Calculations on Nb2MoCo (P4/mmm) with DFT (PBEsol) yield a magnetization M of 0.00 μB per atom.
With DFT (LDA), we obtain for Pt2MnZr (I4/mmm) a magnetization M of 0.87 μB per atom.
Calculations on Ga4AuPtRh8Fe2 (I4/mmm) with DFT (PBEsol) yield a magnetization M of 0.49 μB per atom.
Calculations on TbTl3 (Pm-3m) with hybrid DFT (HSE06) (remark: not the ground state) yield a magnetization M of 1.50 μB per atom.
With DFT (r2SCAN), we obtain for the (1 1 0) surface of Fe2MnGe (F-43m) (slab thickness = 6.0 Å) a magnetization M of 2.25 μB per atom.
Calculations on the (110) surface of MnCoPtGa (F-43m) (8.4 Å film) with hybrid DFT (HSE06) yield a magnetization M of 1.45 μB per atom.
Calculations on fergusonite NbGdO4 with HISS yield a magnetization M of 1.17 μB per atom.
Calculations on the (0 1 0) surface of Al2Mn (Fddd) (slab thickness = 9.8 Å) with DFT (PBEsol) yield a magnetization M of 0.58 μB per atom.